We ran r2SCAN+rVV10 on a surface In atom (bonded to 3 P, and to N of the adsorbate; 0.5 Å below the adsorbate-free surface's top heavy atom) beside intact adsorbed NH3 on clean (110) surface of InP (adsorption density 0.68 nm⁻²) and found that its d(In–P) is 2.54 Å and its d(In–N_ads) is 2.33 Å.